Relaxed structures from a DFT study of these cases:
- an O vacancy with added H near the interface of amorphous ZrO2 on amorphous SiO2
- an O vacancy near the interface of amorphous ZrO2 on amorphous SiO2

They can include metastable forms and reference structures, such as a clean host or a free molecule. Learned potentials proposed many of the starting structures, and made any amorphous part.

A periodic cell (HO150Si35Zr40, charge -1), relaxed in r2SCAN:
226
Lattice="11 0 0 0 11 0 0 0 24.5741" pbc="T T T"
O 7.017 3.72 0.039
O 5.225 10.315 0.001
Si 7.997 2.413 0.136
Zr 8.013 7.395 0.076
Zr 3.236 10.791 0.255
O 0.673 8.72 0.471
O 1.169 3.318 0.569
O 7.047 1.29 0.897
Zr 4.297 7.613 0.915
O 9.291 2.849 1.055
Zr 10.579 4.711 1.138
O 6.21 8.031 1.226
O 1.553 0.308 1.298
Zr 10.743 10.367 1.29
O 9.007 8.762 1.383
O 8.687 5.907 1.49
Zr 7.237 10.126 1.488
O 3.939 0.902 1.903
O 9.021 0.178 2.035
O 3.322 9.269 1.968
Zr 2.211 2.172 2.106
O 0.615 5.953 2.312
O 4.166 3.387 2.512
O 3.439 6.72 2.53
Zr 5.657 1.982 2.724
O 0.204 1.626 3
O 7.374 3.051 3
O 0.189 9.162 2.982
O 5.825 10.82 2.957
Zr 9.254 1.954 3.137
O 9.802 4.191 3.238
Zr 7.849 5.04 3.194
Zr 1.673 7.72 3.281
O 7.512 9.13 3.31
Zr 9.327 8.292 3.417
O 1.668 3.623 3.465
Zr 3.71 10.498 3.565
Zr 3.913 5.053 3.724
O 5.921 5.484 3.694
O 2.548 1.068 3.985
O 8.179 0.634 4.414
Zr 0.355 5.072 4.383
O 8.33 6.664 4.364
O 10.916 7.181 4.483
O 2.703 8.835 4.601
O 5.345 1.726 4.668
O 2.18 6.048 4.676
Zr 6.707 10.103 4.902
Zr 1.127 2.058 5.065
O 9.984 2.388 5.248
O 9.216 9.124 5.336
O 4.706 10.204 5.284
O 3.854 3.883 5.411
O 7.607 4.419 5.521
O 6.165 8.172 5.533
O 0.281 0.201 5.672
O 4.46 6.301 5.681
Zr 6.518 6.199 5.789
O 1.235 3.936 5.898
Zr 9.21 0.392 6.141
O 10.158 5.362 6.104
Zr 9.823 7.376 6.315
Zr 4.148 8.394 6.255
Zr 4.457 2.185 6.43
O 2.41 1.625 6.715
Zr 9.056 3.667 6.663
Zr 2.759 5.18 6.701
O 7.306 10.668 6.774
O 8.053 6.798 7.156
O 0.49 8.092 7.218
Zr 0.914 10.142 7.216
O 8.399 1.854 7.269
O 2.835 9.708 7.452
O 3.193 7.026 7.612
O 4.886 0.552 7.661
O 5.928 2.876 7.691
O 9.879 10.337 7.819
O 3.426 3.678 8.044
O 5.122 8.748 8.013
O 0.051 3.038 8.149
O 1.254 5.529 8.138
O 5.841 5.753 8.181
Zr 6.784 0.975 8.351
O 8.821 4.242 8.609
Zr 1.85 2.245 8.672
O 0.995 0.4 8.783
Zr 1.663 7.429 8.932
Zr 7.817 6.046 9.075
Zr 4.023 10.347 9.116
Zr 5.116 3.991 9.387
Zr 10.852 4.632 9.385
O 9.824 6.517 9.386
Zr 4.908 7.348 9.451
O 3.386 1.297 9.688
O 8.45 1.099 9.767
O 3.194 8.497 9.8
O 0.433 8.929 9.774
O 6.084 10.445 9.761
Zr 10.153 10.755 9.828
O 6.953 7.605 9.937
O 3.817 5.761 10.08
O 5.997 2.207 10.179
O 6.884 4.637 10.326
O 1.415 3.534 10.44
Zr 7.991 2.899 10.717
O 1.101 6.265 10.658
O 9.073 9.251 10.801
O 9.846 3.734 11.041
Zr 10.44 7.652 11.109
O 10.915 0.937 11.177
O 4.027 3.639 11.225
Zr 7.065 9.349 11.176
O 5.123 8.276 11.448
O 3.889 10.545 11.466
Zr 4.197 1.649 11.612
Zr 2.63 5.067 11.684
Zr 0.237 2.623 12.087
O 9.026 6.573 12.107
Si 4.211 9.253 12.385
O 7.435 10.871 12.353
O 2.388 1.863 12.573
O 7.932 2.402 12.599
O 0.405 7.892 12.792
O 5.508 1.546 13.065
O 1.095 4.319 13.138
Si 7.073 1.169 13.235
O 7.32 8.135 13.16
O 2.995 8.628 13.238
O 3.495 5.896 13.288
Si 8.444 6.977 13.543
O 5.299 9.702 13.54
O 0.299 1.859 13.943
Si 1.807 1.315 14.019
O 1.784 10.726 13.999
O 9.71 4.08 14.317
Si 0.101 7.563 14.343
Si 6.235 8.635 14.315
O 7.787 5.782 14.39
O 9.501 7.754 14.508
Si 2.296 9.322 14.544
Si 0.278 4.519 14.587
Si 4.375 6.037 14.645
O 5.418 7.296 14.604
O 7.46 0.902 14.776
O 5.086 4.587 14.824
O 0.488 6.092 14.819
O 2.783 1.84 15.166
O 1.04 8.556 15.19
Si 8.511 4.64 15.331
O 7.111 9.359 15.453
O 3.388 9.489 15.714
O 7.263 3.707 15.864
O 0.817 3.792 15.912
Si 7.697 10.82 15.937
Si 5.661 3.829 16.149
O 3.663 6.348 16.087
O 4.966 2.38 16.403
O 9.249 10.887 16.407
Si 3.435 1.915 16.643
O 9.377 5.124 16.569
O 0.342 1.404 17.029
H 8.03 6.786 17.12
O 6.856 0.182 17.26
Si 0.909 2.935 17.278
Si 3.442 9.904 17.274
O 3.29 0.495 17.386
O 5.133 4.674 17.446
O 2.516 2.898 17.548
Si 4.433 6.149 17.525
Si 10.013 0.665 17.62
O 5.704 7.084 17.838
O 4.889 9.556 17.829
Si 8.81 5.884 18.037
O 2.418 9.035 18.162
O 9.119 1.817 18.337
Si 6.225 10.221 18.382
O 10.255 6.54 18.538
O 0.125 3.477 18.588
O 8.603 4.357 18.741
O 3.325 6.517 18.654
O 7.158 8.983 18.819
O 10.349 10.598 18.791
Si 9.592 3.186 19.105
Si 6.678 7.442 19.095
Si 2.622 7.86 19.274
O 7.924 6.524 19.367
O 5.935 0.142 19.67
O 1.215 7.484 19.876
Si 10.639 7.177 19.952
Si 9.866 10.189 20.282
O 9.928 8.589 20.384
O 5.827 7.296 20.469
O 3.516 8.461 20.514
O 9.559 2.933 20.743
O 8.386 10.735 20.662
Si 6.96 0.461 20.863
O 7.122 2.052 20.975
O 10.444 6.156 21.226
O 10.866 10.923 21.343
Si 4.594 7.643 21.405
Si 8.283 2.88 21.738
O 3.824 6.331 21.967
O 7.695 4.333 22.133
O 6.239 10.956 22.22
O 5.242 8.525 22.633
O 0.994 7.549 22.743
Si 0.364 0.371 22.796
O 0.938 1.906 22.797
Si 10.622 6.617 22.761
O 5.122 4.251 22.884
O 2.523 4.139 22.982
Si 3.8 5.168 23.099
O 1.658 10.321 23.14
O 8.529 2.119 23.185
Si 6.629 4.642 23.314
O 9.377 7.498 23.261
Si 6.051 9.773 23.265
Si 1.912 2.831 23.723
Si 1.52 8.71 23.698
O 6.726 6.173 23.752
O 10.732 5.417 23.874
O 10.363 0.086 24.007
O 7.454 9.394 23.987
O 3.092 8.658 24.102
O 3.047 1.829 24.318
O 3.855 5.917 24.529

A periodic cell (HO150Si35Zr40, charge -1), relaxed in r2SCAN:
226
Lattice="11 0 0 0 11 0 0 0 24.5741" pbc="T T T"
O 7.05 3.703 0.103
Zr 8.067 7.362 0.108
O 5.243 10.073 0.078
Si 8.002 2.374 0.196
Zr 3.298 10.807 0.205
O 0.731 8.759 0.481
O 1.254 3.311 0.564
O 7.035 1.257 0.942
Zr 4.359 7.652 0.9
O 9.317 2.806 1.084
Zr 10.627 4.661 1.151
O 1.647 0.299 1.273
O 6.288 7.944 1.278
O 9.053 8.738 1.403
Zr 10.804 10.408 1.352
O 8.749 5.863 1.495
Zr 7.263 10.066 1.505
O 4 0.879 1.876
O 9.023 0.146 2.043
O 3.319 9.229 1.97
Zr 2.263 2.15 2.094
O 0.654 5.919 2.302
O 4.187 3.364 2.523
O 3.489 6.693 2.492
Zr 5.688 1.95 2.728
O 0.208 1.499 2.948
O 7.397 3.031 3.011
O 0.236 9.148 2.995
O 5.838 10.77 2.965
Zr 9.268 1.913 3.145
O 9.835 4.153 3.245
Zr 7.896 5.015 3.199
Zr 1.718 7.69 3.242
O 7.544 9.096 3.328
O 1.615 3.543 3.447
Zr 9.372 8.274 3.42
Zr 3.733 10.46 3.545
Zr 3.977 5.059 3.714
O 5.97 5.474 3.701
O 2.584 1.043 3.965
O 8.182 0.601 4.414
Zr 0.382 5.045 4.378
O 8.377 6.64 4.37
O 10.954 7.151 4.472
O 2.217 6.005 4.639
O 2.732 8.787 4.587
O 5.38 1.685 4.67
Zr 6.713 10.07 4.903
Zr 1.145 2.015 5.041
O 10.007 2.345 5.229
O 9.255 9.102 5.337
O 4.711 10.17 5.276
O 3.865 3.848 5.381
O 7.643 4.397 5.522
O 6.177 8.139 5.529
O 0.295 0.162 5.657
O 4.481 6.262 5.665
Zr 6.543 6.17 5.794
O 1.256 3.899 5.883
Zr 9.223 0.352 6.131
O 10.185 5.331 6.102
Zr 4.156 8.359 6.235
Zr 9.843 7.342 6.299
Zr 4.464 2.156 6.405
O 2.412 1.589 6.693
Zr 9.089 3.628 6.66
Zr 2.774 5.146 6.677
O 7.322 10.626 6.772
O 8.402 1.824 7.242
O 8.073 6.782 7.151
O 0.5 8.062 7.214
Zr 0.922 10.112 7.207
O 2.843 9.685 7.425
O 4.895 0.523 7.634
O 3.186 7.001 7.575
O 5.933 2.853 7.659
O 9.888 10.304 7.81
O 3.43 3.648 8.012
O 5.123 8.717 8.002
O 0.039 3.013 8.121
O 1.262 5.491 8.123
O 5.848 5.735 8.149
Zr 6.788 0.945 8.33
Zr 1.846 2.218 8.636
O 8.814 4.21 8.607
O 0.997 0.375 8.774
Zr 1.665 7.393 8.913
Zr 7.813 6.033 9.062
Zr 4.023 10.325 9.087
Zr 5.124 3.96 9.343
Zr 10.847 4.606 9.369
O 9.815 6.484 9.394
Zr 4.903 7.328 9.44
O 3.393 1.286 9.641
O 8.461 1.077 9.73
O 6.075 10.424 9.74
O 3.187 8.471 9.772
O 0.431 8.892 9.768
Zr 10.144 10.717 9.817
O 6.945 7.581 9.932
O 3.782 5.74 10.025
O 6.009 2.186 10.137
O 6.874 4.624 10.302
O 1.407 3.495 10.421
O 1.082 6.222 10.632
Zr 8.006 2.893 10.657
O 9.066 9.219 10.793
O 9.861 3.714 11.03
Zr 10.441 7.624 11.106
O 10.897 0.896 11.173
O 4.026 3.613 11.162
Zr 7.053 9.337 11.172
O 5.103 8.268 11.428
O 3.851 10.533 11.416
Zr 4.187 1.633 11.569
Zr 2.603 5.027 11.6
Zr 0.24 2.577 12.078
O 9.017 6.59 12.143
O 7.441 10.906 12.266
Si 4.191 9.26 12.353
O 2.371 1.856 12.536
O 7.937 2.435 12.545
O 0.444 7.846 12.771
O 5.508 1.561 13.004
O 3.477 5.904 13.143
Si 7.079 1.193 13.165
O 1.007 4.3 13.18
O 7.303 8.183 13.159
O 2.999 8.661 13.254
O 5.299 9.745 13.473
Si 8.451 7.067 13.56
O 0.295 1.798 13.93
Si 1.845 1.381 14.035
O 2.035 10.818 14.208
Si 0.14 7.6 14.335
Si 6.185 8.67 14.302
O 9.624 4.153 14.465
O 7.751 5.923 14.453
Si 4.304 6.066 14.521
O 5.34 7.329 14.536
O 9.537 7.844 14.49
Si 0.226 4.541 14.63
Si 2.424 9.331 14.637
O 7.484 0.927 14.688
O 5.069 4.653 14.754
O 0.435 6.118 14.869
O 2.746 2.165 15.095
O 1.089 8.6 15.166
Si 8.411 4.761 15.385
O 7.061 9.385 15.434
O 3.554 9.334 15.786
O 3.414 6.314 15.87
Si 7.498 10.91 15.934
O 0.667 3.822 16.003
O 7.191 3.838 15.95
Si 5.571 3.965 16.143
O 4.891 2.533 16.437
Si 3.373 2.007 16.583
O 9.003 10.986 16.56
O 9.177 5.37 16.668
O 6.399 0.324 17
O 3.171 0.513 17.095
O 0.187 1.425 17.136
Si 0.832 2.923 17.341
Si 4.138 6.263 17.337
Si 3.546 9.963 17.305
O 5.014 4.887 17.372
O 5.217 7.442 17.521
O 2.437 2.887 17.579
Si 9.809 0.749 17.738
O 2.42 9.117 18.123
O 4.856 9.867 18.147
Si 8.843 5.8 18.187
O 7.431 6.499 18.223
O 9.046 2.041 18.384
O 3.053 6.517 18.512
Si 6.362 10.553 18.503
Si 6.379 7.624 18.645
O 7.105 9.044 18.602
O 0.142 3.546 18.685
O 10.017 6.763 18.703
H 7.659 0.243 18.828
O 10.14 10.722 18.948
O 8.725 4.511 19.142
Si 2.567 7.927 19.208
Si 9.664 3.223 19.296
O 1.144 7.666 19.857
O 5.743 0.066 19.982
O 5.853 7.238 20.149
Si 10.611 7.325 20.081
O 3.54 8.381 20.436
Si 9.739 10.269 20.448
O 9.85 8.665 20.559
O 9.639 2.857 20.892
Si 6.871 0.474 21.03
O 7.145 2.067 21.022
O 8.294 10.681 21.036
Si 4.716 7.611 21.231
O 10.483 6.199 21.262
O 10.837 10.992 21.412
Si 8.313 2.824 21.829
O 4.018 6.288 21.87
O 7.782 4.304 22.211
O 5.404 8.534 22.415
O 6.192 0.11 22.48
Si 0.399 0.414 22.842
O 0.997 1.939 22.805
Si 10.694 6.602 22.819
O 1.063 7.529 22.776
O 5.188 4.215 22.925
O 2.598 4.17 22.966
Si 3.893 5.188 23.058
O 1.686 10.339 23.131
O 8.526 2.051 23.259
O 9.458 7.481 23.324
Si 6.092 9.731 23.27
Si 6.685 4.617 23.366
Si 1.998 2.855 23.706
Si 1.568 8.73 23.702
O 6.782 6.159 23.756
O 10.8 5.369 23.883
O 7.492 9.339 23.995
O 10.433 0.148 24.084
O 3.152 8.683 24.051
O 3.134 1.832 24.271
O 3.916 5.988 24.459

A periodic cell (HO150Si35Zr40, charge +1), relaxed in HSE06:
226
Lattice="11 0 0 0 11 0 0 0 24.5741" pbc="T T T"
O 7.054 3.692 0.072
Zr 8.05 7.369 0.136
Si 8 2.37 0.207
Zr 3.295 10.781 0.272
O 0.731 8.734 0.496
O 1.208 3.275 0.582
O 7.04 1.258 0.943
Zr 4.321 7.602 0.94
O 9.314 2.804 1.079
Zr 10.611 4.663 1.178
O 6.236 8.009 1.224
O 1.598 0.287 1.294
Zr 10.791 10.365 1.339
O 9.015 8.729 1.426
O 8.724 5.848 1.492
Zr 7.266 10.102 1.519
O 3.963 0.898 1.918
O 3.409 9.28 1.943
O 9.037 0.148 2.029
Zr 2.216 2.127 2.135
O 0.642 5.891 2.333
O 3.442 6.705 2.526
O 4.169 3.38 2.567
Zr 5.658 1.971 2.764
O 0.196 1.518 2.994
O 7.386 3.027 3
O 0.211 9.121 2.992
O 5.842 10.817 2.973
Zr 9.274 1.912 3.153
O 9.819 4.152 3.245
Zr 7.885 4.995 3.199
Zr 1.671 7.666 3.309
O 7.537 9.149 3.342
O 1.595 3.529 3.48
Zr 9.345 8.3 3.463
Zr 3.722 10.474 3.565
Zr 3.976 5.069 3.736
O 5.961 5.502 3.668
O 2.55 1.034 3.989
O 8.335 6.663 4.343
O 8.216 0.612 4.426
Zr 0.38 5.022 4.393
O 10.93 7.137 4.486
O 2.745 8.793 4.562
O 5.366 1.716 4.698
O 2.203 6.007 4.669
Zr 6.704 10.127 4.911
Zr 1.142 2.028 5.08
O 10.004 2.378 5.253
O 4.707 10.188 5.272
O 3.883 3.897 5.41
O 9.27 9.085 5.372
O 7.619 4.426 5.483
O 6.183 8.201 5.54
O 0.296 0.198 5.726
Zr 6.563 6.245 5.713
O 4.507 6.308 5.667
O 1.268 3.916 5.902
O 10.173 5.327 6.087
Zr 9.224 0.399 6.162
Zr 4.162 8.393 6.246
Zr 9.849 7.333 6.322
Zr 4.476 2.214 6.44
Zr 9.038 3.671 6.638
O 2.443 1.647 6.717
Zr 2.774 5.178 6.688
O 7.327 10.685 6.768
O 8.062 6.756 7.138
O 0.485 8.085 7.233
O 8.408 1.863 7.265
Zr 0.899 10.128 7.26
O 2.831 9.716 7.428
O 4.91 0.566 7.641
O 3.192 7.029 7.577
O 5.942 2.884 7.708
O 9.882 10.371 7.847
O 3.451 3.698 8.038
O 5.113 8.754 8.008
O 1.264 5.535 8.118
O 0.082 3.034 8.177
Zr 6.796 0.982 8.337
O 5.827 5.765 8.256
Zr 1.877 2.253 8.641
O 8.848 4.268 8.572
O 1.014 0.41 8.803
Zr 1.686 7.427 8.915
Zr 7.804 6.037 9.068
Zr 4.025 10.365 9.071
Zr 5.14 4.008 9.372
Zr 10.861 4.641 9.357
O 9.811 6.517 9.372
Zr 4.915 7.378 9.45
O 3.406 1.316 9.661
O 6.096 10.456 9.721
O 8.449 1.102 9.767
O 3.202 8.523 9.773
O 0.431 8.926 9.756
Zr 10.169 10.78 9.836
O 6.948 7.614 9.928
O 3.789 5.811 10.078
O 6.005 2.213 10.192
O 6.924 4.611 10.312
O 1.428 3.568 10.447
O 1.086 6.266 10.608
Zr 8.012 2.886 10.717
O 9.084 9.29 10.797
O 9.862 3.729 11.025
Zr 10.41 7.654 11.041
Zr 7.069 9.373 11.112
O 10.885 0.954 11.213
O 4.034 3.666 11.173
O 5.13 8.345 11.447
O 3.916 10.605 11.436
Zr 4.244 1.687 11.561
Zr 2.629 5.095 11.6
Zr 0.282 2.646 12.043
O 8.921 6.645 12.028
Si 4.187 9.312 12.357
O 7.344 10.849 12.371
O 2.407 1.921 12.524
O 7.937 2.383 12.594
O 0.369 7.754 12.739
O 5.494 1.587 13.082
O 2.899 8.716 13.133
Si 7.046 1.177 13.22
O 1.012 4.369 13.187
O 3.502 5.917 13.207
O 7.239 8.198 13.17
Si 8.365 7.034 13.463
O 5.185 9.724 13.609
O 0.335 1.928 13.936
Si 1.861 1.449 13.996
O 1.951 10.877 14.152
O 7.692 5.825 14.298
Si 0.042 7.567 14.292
Si 6.156 8.667 14.327
O 9.437 7.76 14.447
O 9.644 4.152 14.505
Si 2.259 9.359 14.487
Si 0.24 4.568 14.627
Si 4.325 6.05 14.578
O 5.37 7.31 14.66
O 7.478 0.919 14.776
O 5.066 4.615 14.809
O 0.414 6.141 14.921
O 2.793 2.155 15.099
O 0.917 8.678 15.056
Si 8.385 4.781 15.32
O 7.051 9.394 15.488
O 3.327 9.294 15.69
Si 7.741 10.817 15.891
O 7.225 3.818 15.964
O 0.688 3.88 16.036
O 3.478 6.283 15.964
Si 5.602 3.914 16.163
O 9.33 10.836 16.329
O 4.967 2.444 16.474
Si 3.416 1.986 16.57
O 9.068 5.539 16.576
O 0.352 1.421 17.031
O 3.103 0.51 17.115
Si 3.434 9.942 17.148
O 7.129 0.279 17.344
Si 0.939 2.94 17.296
O 5.072 4.814 17.423
Si 4.181 6.182 17.422
Si 10.119 0.545 17.533
O 2.526 2.918 17.568
O 4.962 9.911 17.557
O 5.264 7.342 17.753
H 8.166 1.663 18.135
Si 8.917 5.759 18.148
O 2.548 9.098 18.189
O 9.125 1.821 18.272
Si 6.239 10.356 18.345
O 7.593 6.533 18.482
O 3.053 6.446 18.558
O 0.176 3.36 18.684
O 10.19 6.544 18.721
O 6.99 9.008 18.809
O 10.375 10.624 18.807
O 8.724 4.319 18.882
Si 6.412 7.496 18.874
Si 2.635 7.872 19.247
Si 9.708 3.152 19.278
O 5.936 0.256 19.633
O 1.199 7.687 19.893
Si 10.681 7.253 20.084
Si 9.87 10.216 20.319
O 5.921 7.094 20.358
O 3.668 8.336 20.416
O 9.851 8.614 20.403
O 8.381 10.793 20.544
O 9.592 2.802 20.836
Si 6.948 0.467 20.867
O 7.146 2.054 20.987
O 10.5 6.19 21.294
Si 4.713 7.519 21.352
O 10.857 10.928 21.374
Si 8.286 2.813 21.842
O 3.911 6.246 21.925
O 7.766 4.292 22.178
O 6.279 10.886 22.186
O 5.368 8.451 22.518
Si 0.413 0.35 22.837
O 0.978 1.885 22.803
O 1.041 7.535 22.787
O 5.189 4.215 22.905
Si 10.678 6.607 22.863
O 2.583 4.104 23.002
Si 3.861 5.126 23.11
O 1.7 10.296 23.127
O 8.503 2.028 23.245
Si 6.104 9.701 23.247
O 9.423 7.475 23.326
Si 6.681 4.619 23.36
Si 1.961 2.799 23.742
Si 1.575 8.707 23.73
O 6.798 6.15 23.755
O 10.79 5.378 23.915
O 10.417 0.059 24.039
O 7.493 9.353 23.995
O 3.152 8.644 24.097
O 3.092 1.788 24.307
O 3.919 5.925 24.504
O 5.249 10.267 24.511

A periodic cell (HO150Si35Zr40, net moment 1 μB), relaxed in HSE06:
226
Lattice="11 0 0 0 11 0 0 0 24.5741" pbc="T T T"
O 7.05 3.723 0.089
Zr 8.056 7.4 0.134
Si 8.017 2.414 0.207
Zr 3.313 10.805 0.26
O 0.767 8.761 0.51
O 1.223 3.316 0.575
O 7.06 1.294 0.945
Zr 4.341 7.627 0.928
O 9.321 2.85 1.101
Zr 10.626 4.687 1.178
O 6.249 8.047 1.232
O 1.623 0.312 1.301
Zr 10.81 10.399 1.333
O 9.036 8.768 1.411
O 8.737 5.897 1.519
Zr 7.279 10.131 1.501
O 3.989 0.923 1.911
O 3.427 9.307 1.933
O 9.053 0.179 2.02
Zr 2.243 2.158 2.113
O 0.661 5.919 2.329
O 3.46 6.729 2.515
O 4.189 3.407 2.557
Zr 5.678 1.996 2.752
O 0.208 1.546 2.984
O 7.399 3.055 3.015
O 0.219 9.148 2.989
O 5.861 10.837 2.963
Zr 9.282 1.936 3.147
Zr 7.902 5.025 3.214
O 9.834 4.181 3.255
Zr 1.681 7.692 3.289
O 7.55 9.159 3.322
Zr 9.356 8.312 3.437
O 1.612 3.555 3.463
Zr 3.742 10.501 3.551
Zr 3.99 5.094 3.731
O 5.976 5.523 3.681
O 2.566 1.058 3.974
O 8.219 0.628 4.412
Zr 0.397 5.049 4.384
O 8.356 6.685 4.364
O 10.944 7.16 4.469
O 2.754 8.816 4.548
O 5.363 1.731 4.681
O 2.217 6.031 4.66
Zr 6.721 10.125 4.896
Zr 1.149 2.044 5.054
O 10.013 2.385 5.242
O 9.272 9.111 5.346
O 4.725 10.196 5.257
O 3.889 3.911 5.399
O 7.639 4.447 5.496
O 6.191 8.202 5.529
O 0.303 0.21 5.7
Zr 6.565 6.247 5.743
O 4.509 6.318 5.662
O 1.276 3.93 5.886
Zr 9.23 0.41 6.143
O 10.188 5.349 6.081
Zr 4.166 8.404 6.229
Zr 9.847 7.354 6.295
Zr 4.474 2.22 6.422
Zr 9.069 3.679 6.636
O 2.441 1.657 6.699
Zr 2.78 5.188 6.679
O 7.334 10.692 6.753
O 8.077 6.788 7.14
O 8.409 1.876 7.245
O 0.487 8.095 7.212
Zr 0.906 10.138 7.232
O 2.837 9.725 7.413
O 4.91 0.572 7.625
O 3.189 7.041 7.559
O 5.941 2.892 7.681
O 9.888 10.37 7.819
O 3.452 3.701 8.023
O 5.117 8.755 7.99
O 0.079 3.051 8.148
O 1.272 5.542 8.113
O 5.845 5.774 8.21
Zr 6.796 0.992 8.32
Zr 1.872 2.258 8.627
O 8.851 4.274 8.565
O 1.007 0.421 8.772
Zr 1.684 7.437 8.897
Zr 7.817 6.049 9.058
Zr 4.034 10.366 9.06
Zr 5.146 4.01 9.351
Zr 10.864 4.648 9.353
O 9.818 6.516 9.381
Zr 4.919 7.379 9.435
O 3.401 1.312 9.639
O 8.455 1.108 9.737
O 0.438 8.934 9.737
O 6.095 10.46 9.702
O 3.206 8.52 9.755
Zr 10.165 10.78 9.811
O 6.95 7.614 9.916
O 3.808 5.803 10.052
O 6.011 2.221 10.155
O 6.921 4.624 10.292
O 1.427 3.564 10.423
O 1.099 6.277 10.604
Zr 8.015 2.895 10.69
O 9.087 9.285 10.772
O 9.866 3.729 11.006
Zr 10.431 7.668 11.048
O 4.035 3.659 11.145
Zr 7.075 9.377 11.106
O 10.893 0.957 11.171
O 5.133 8.346 11.425
O 3.903 10.596 11.417
Zr 4.228 1.683 11.547
Zr 2.63 5.087 11.583
Zr 0.279 2.638 12.039
O 8.972 6.65 12.054
Si 4.203 9.316 12.35
O 7.366 10.885 12.304
O 2.401 1.915 12.507
O 7.938 2.407 12.562
O 0.399 7.834 12.731
O 5.501 1.594 13.034
O 7.277 8.219 13.14
Si 7.057 1.19 13.189
O 1.011 4.358 13.162
O 3.5 5.913 13.168
O 2.957 8.706 13.178
Si 8.408 7.07 13.482
O 5.232 9.754 13.56
O 0.326 1.881 13.9
Si 1.863 1.44 13.99
O 2.016 10.873 14.15
O 7.724 5.886 14.335
Si 0.084 7.61 14.287
Si 6.182 8.683 14.297
O 9.482 7.817 14.444
O 9.644 4.184 14.473
Si 4.334 6.065 14.537
Si 2.333 9.366 14.535
Si 0.242 4.585 14.61
O 5.371 7.329 14.571
O 7.482 0.914 14.723
O 5.073 4.636 14.774
O 0.436 6.161 14.866
O 2.778 2.183 15.072
O 0.988 8.676 15.079
Si 8.401 4.798 15.332
O 7.059 9.394 15.456
O 3.397 9.328 15.75
O 7.219 3.838 15.923
O 3.494 6.324 15.917
Si 7.662 10.861 15.912
O 0.694 3.886 15.995
Si 5.603 3.936 16.139
O 4.932 2.487 16.441
O 9.193 10.917 16.463
Si 3.386 2.027 16.556
O 9.097 5.51 16.601
O 0.289 1.453 17.04
O 3.107 0.54 17.086
O 6.791 0.296 17.192
Si 3.359 9.968 17.23
Si 0.884 2.963 17.299
O 5.075 4.849 17.388
Si 4.226 6.24 17.368
O 2.486 2.94 17.549
O 5.354 7.372 17.62
Si 9.999 0.676 17.654
O 4.755 9.855 17.957
Si 8.933 5.749 18.179
O 2.357 9.117 18.168
O 9.143 1.824 18.444
Si 6.171 10.411 18.369
O 3.126 6.534 18.517
O 7.636 6.59 18.474
O 0.157 3.483 18.657
O 10.205 6.563 18.723
O 7.03 9.084 18.72
Si 6.451 7.573 18.788
O 10.381 10.606 18.809
O 8.715 4.354 18.949
Si 2.605 7.911 19.231
Si 9.687 3.122 19.26
O 6.017 0.322 19.67
O 1.229 7.595 19.94
Si 10.687 7.247 20.093
O 5.896 7.197 20.264
Si 9.909 10.232 20.315
O 3.627 8.405 20.402
O 9.905 8.625 20.44
H 3.45 1.956 20.575
O 8.43 10.779 20.65
Si 7.028 0.53 20.89
O 9.668 2.901 20.878
O 7.213 2.112 21.041
O 10.486 6.197 21.316
Si 4.713 7.593 21.292
O 10.92 10.94 21.369
Si 8.367 2.885 21.852
O 3.954 6.299 21.895
O 7.81 4.352 22.218
O 6.312 10.967 22.211
O 5.386 8.514 22.466
Si 0.444 0.379 22.824
O 1.015 1.911 22.807
O 1.051 7.556 22.802
O 5.209 4.255 22.891
Si 10.683 6.632 22.866
O 2.608 4.146 22.991
Si 3.886 5.177 23.077
O 1.734 10.325 23.145
Si 6.121 9.751 23.22
O 8.567 2.099 23.271
O 9.437 7.506 23.343
Si 6.697 4.652 23.366
Si 1.986 2.842 23.735
Si 1.597 8.729 23.732
O 6.79 6.182 23.785
O 10.794 5.41 23.931
O 10.453 0.087 24.036
O 7.496 9.377 23.991
O 3.177 8.666 24.09
O 3.108 1.837 24.336
O 3.929 5.966 24.48
O 5.262 10.292 24.501
